PBEsol ΔSCF on r2SCAN+rVV10 geometries predicts that a Br atom (bonded to Si of the surface) of reacted HfBr4 (split into Br3ClHf (with Cl from the slab, with no bond to the surface) and Br (on Si)) on Si(100)-(2×1), with one Cl on each dimer atom (coverage 0.85 per nm²) (remark: not checked against measurements; other products may be lower) has an EB(Br 3d5/2) − EB(Br 3d5/2, Br bonded to Hf in HfBr4 gas) of -1.59 eV. r²SCAN gives a Ga atom (bonded to 4 O; 3.15 Å from the defect) at an O vacancy (charge +2; the missing O was bonded to 1 In and 2 Zn; nearest metals Zn at 2.2 Å, In at 2.4 Å, Zn at 3.0 Å, Ga at 3.1 Å and Ga at 3.2 Å) in a-InGaZnO4 at a low density of 5.24 g/cm³ (remark: not checked against measurements; a learned potential made the glass; without the cell's charged background, about 0.2 eV higher per unit of positive charge; with the core hole its sign may differ) an initial-state Ga 1s core-level binding energy shift relative to the Ga average in the defect-free film of 0.14 eV and a defect-induced initial-state shift in the Ga 1s binding energy of the same atom of 0.49 eV. r²SCAN gives a complex of silicon-site phosphorus and a vacancy on the carbon sublattice (P_Si–V_C) in 4H-SiC (space group No. 186) (ground-state configuration in each charge state) (remark: not checked against measurements) a defect relaxation volume for q = 0 of -2.0 Å3, a slope of the defect formation energy versus biaxial strain in the (001) plane (tensile positive) for charge state 0 of 232 meV/%, a lowest slope of formation energy vs. tensile strain among defect orientations, uniaxial stress along [100], charge 0 of 44 meV/% and a rate of change of the formation energy with uniaxial-stress tensile strain along [100], q = 0, highest value over orientations of 191 meV/%. DD-r2SCAN gives B on Al's site next to a vacancy of Al in wurtzite AlN (space group P63mc) (in its lowest form at each charge) (remark: not checked against measurements) a (2-/1-) thermodynamic transition level above the valence band edge of 2.97 eV, a pressure dependence of the (-1/-2) level above EV, d(ET − EV)/dP of 10 meV/GPa and a pressure derivative of the (-1/-2) level depth below the conduction-band minimum of 33 meV/GPa. PBE0-D3(BJ)//ωB97X-D3(BJ) predicts that the gas-phase dissociative electron attachment e⁻ + MnH(CO)5 → Mn(CO)5⁻ + H (remark: not checked against measurements; the double hybrid and the other functionals disagree) has a thermochemical threshold Eth(0 K) of 0.16 eV. LAK on r2SCAN geometries predicts that a Zn atom (bonded to 4 O; 2.47 Å from the defect) at interstitial H (charge -1; as a hydroxyl; nearest metals Ga at 2.3 Å, Zn at 2.5 Å, Zn at 2.5 Å, Zn at 2.5 Å and Ga at 2.6 Å) in amorphous oxide with a metal composition of In:Ga:Zn = 4:2:3 (remark: such values missed their lab check; a learned potential made the glass; it may ionize in a larger cell; metals trap two of the electrons, and in HSE06 such forms are almost never as stable as charge +1) has a ⁶⁷Zn quadrupolar coupling constant C_Q of -16.2 MHz. rev-vdW-DF2 predicts that the reaction Al(C2H5)2(Cp)* → Al(C2H5)(Cp)* + C2H5* on Al/Ni-terminated NiAl(110) (remark: this method puts whole depositions too far uphill) has a reaction energy relative to isolated adsorbed species, without coadsorbate interactions of 0.14 eV. CCSD(T)//ωB97X-D3(BJ) gives the vapor-phase elimination of atomic F from HfF2Cl2 to give HfFCl2 (remark: not checked against measurements) a ΔE_diss(0 K) of 6.89 eV.